DFT results

WMo<sub>2</sub>S<sub>6</sub> [Cm, monoclinic], 2D form, 2-layer-thick film by DFT (PBEsol) (remark: doubtful) -> conduction band minimum below the vacuum level 4.13 eV
(100)-oriented Ta<sub>5</sub>VC<sub>6</sub> surface [C2/m, monoclinic], 6.6 Å thick layer by DFT (r2SCAN) -> density of states within about 0.2 eV of the Fermi energy 0.378 states/eV per atom
GaAlPAs [R3m, rhombohedral], silicon replacing gallium (Si<sub>Ga</sub>), substitution level 1/7 by DFT-LDA (remark: doubtful) -> total spin magnetic moment of the cell 0.000 Bohr magnetons, largest local spin magnetic moment μ<sub>spin</sub> 0.000 Bohr magnetons
InGaAl2O6 [R3], neutral Al vacancy (site 1 of 2), 40-atom cell by DFT (PBEsol) -> calculated widest band gap in the vicinity of the Fermi level 2.844 eV, calculated electronic gap between occupied and empty levels 0.000 eV
Ti2SeS [Imm2], (100) surface, 5.0 Å film by PET-OMAD-S (machine-learned potential) -> surface energy σ 1.42 J/m^2
zircon-type ScPO4 [I41/amd], (110) surface, 7.0 Å film by r2SCAN+rVV10 -> ionization potential (IP) 8.19 eV
(010)-oriented ordered Ta<sub>0.5</sub>Nb<sub>0.5</sub>P surface [Imm2, orthorhombic], 8.4 Å thick layer by DFT-LDA (remark: doubtful: it includes the strain energy of another functional's geometry) -> surface energy σ 3.25 J/m^2
Al3InN4 [Cm], (010) surface, 8.0 Å film by WC (remark: doubtful: it includes the strain energy of another functional's geometry) -> surface energy σ 1.95 J/m^2
NaLiZrMoO<sub>6</sub> [R3, rhombohedral] by MACE-MPA-0 (machine-learned potential) -> bulk elastic modulus 95 GPa
NbSiC<sub>2</sub> [P3m1, trigonal], gallium replacing silicon (Ga<sub>Si</sub>) (site 2 of 2), 25% Ga-doped by AM05 -> density of states within about 0.4 eV of the Fermi energy 0.282 states/eV per atom
ordered Zr<sub>0.5</sub>Ti<sub>0.5</sub>Cl<sub>4</sub> [P2, monoclinic] by PBE+D3(BJ) -> average volume per atom 26.2 A^3/atom
HfWN<sub>2</sub> [P-6m2, hexagonal], neutral hafnium vacancy (V<sub>Hf</sub>), 36-atom host supercell by DFT (PBE) -> mean radial displacement of the defect's first coordination shell (positive outward) 0.038 angstrom, greatest distance moved by any host atom 0.050 angstrom
(010)-oriented ordered Sn<sub>0.5</sub>Ge<sub>0.5</sub>O<sub>2</sub> surface [P2<sub>1</sub>2<sub>1</sub>2, orthorhombic], 10.2 Å thick layer by DFT (PBEsol) -> conduction band minimum below the vacuum level 6.18 eV
GaAlO3 [R3c], (11-20) surface, 9.8 Å film by DFT (PBE) -> conduction band minimum below the vacuum level 4.92 eV
NiAs<sub>2</sub>O<sub>4</sub> [P4<sub>2</sub>/mbc, tetragonal], neutral arsenic vacancy (V<sub>As</sub>), 28-atom host supercell by WC -> total spin magnetic moment of the cell 7 Bohr magnetons, largest local spin magnetic moment μ<sub>spin</sub> 1.612 Bohr magnetons
Mg<sub>2</sub>TiSiO<sub>6</sub> [R3, rhombohedral], bismuth replacing silicon (Bi<sub>Si</sub>), substitution level 1/4 by DFT (r2SCAN) -> total spin magnetic moment of the cell 1 Bohr magnetons, largest local spin magnetic moment μ<sub>spin</sub> 0.143 Bohr magnetons